Calculated properties

LaLuTa₂(PO₄)₄(SO₄)₂ [P1]
functional: HSE
calculated lowest direct bandgap: 4.80 eV
calculated E_gap with SO coupling: 4.75 eV
calculated density: 3.91 g/cm^3
signed distance to the hull of all other phases (positive above): 53 meV atom⁻¹

Ba₇MgW₈N₂₄(10-1) surface [P1]
functional: r²SCAN
remark: perhaps lowered by a distortion
surface energy: 0.85 J m⁻²

La₄RhAu₃ [Pmm2]
functional: r²SCAN
enthalpy of formation: -0.87 eV per atom

Hf₃CN₂(310) surface [Immm]
functional: r²SCAN
work function: 3.54 eV

Gd4N2Se3 [C2/m]
functional: r²SCAN
bulk elastic modulus: 69 GPa

Sr₂AuGe₂ [C2/m], O interstitial (Oᵢ)
functional: r²SCAN
binding energy of an extra oxygen atom to the host lattice: 3.63 eV
volume change on inserting one O atom: 2.1 Å³
change in total magnetic moment of the cell on adding one O atom: 0.00 Bohr magnetons

Nb₂Fe₃Al(11-22) surface [P6₃/mmc]
functional: r²SCAN
work function: 4.14 eV

BaLa₅Te₈ [I-4]
functional: r²SCAN+rVV10
enthalpy of formation: -1.91 eV per atom